DFT results

Ge2Sc2Te5 (P-3m1), -1.2% biaxial strain in the (0001) plane; GLLB-SC; computed band gap 1.12 eV